SevenNet-0 (machine-learned potential) gives HgZnS2 (P3m1) (remark: without LO-TO splitting) a highest zone-center phonon of 290 cm-1.

MACE-MPA-0 (machine-learned potential) gives Au4Ag (R-3m) (remark: without LO-TO splitting) a highest zone-center phonon of 141 cm-1.

PET-OMat-S (machine-learned potential) gives BVS4 (I-4) (remark: without LO-TO splitting) a highest zone-center phonon of 565 cm-1.

LDA predicts that FeNiS4 (P2/m) (remark: without LO-TO splitting) has a highest zone-center phonon of 433 cm-1.

PET-MAD-S 1.6 (machine-learned potential) predicts that IrAgTe4 (P21/c) (remark: without LO-TO splitting) has a highest zone-center phonon of 161 cm-1.

PET-OMat-S (machine-learned potential) predicts that Fe2PtPd (Pmmm) (remark: without LO-TO splitting) has a highest zone-center phonon of 255 cm-1.

MACE-MPA-0 (machine-learned potential) gives W2Si3Ge (Amm2) (remark: without LO-TO splitting) a highest zone-center phonon of 389 cm-1.

PET-OMAD-S (machine-learned potential) predicts that NaAlSSe (R3m) (remark: without LO-TO splitting) has a highest zone-center phonon of 399 cm-1.